Simulation summary

- Al₄CoRh₂ (P4/mmm), neutral Rh on the Co site, 28-atom cell, chemical potentials of the pure elements: r2SCAN+rVV10 (remark: doubtful: it includes the strain energy of another functional's geometry) E_f -1.27 eV
- NbTa₃P₄ (Imm2), neutral vacant P site (next to 1 Nb and 5 Ta), 32-atom cell, chemical potentials of the pure elements: r²SCAN E_f 4.45 eV